Simulation summary

Within rev-vdW-DF2, GaB3N4 in #44 (at 3 GPa) is found to have a CBM effective mass of 0.45 mₑ.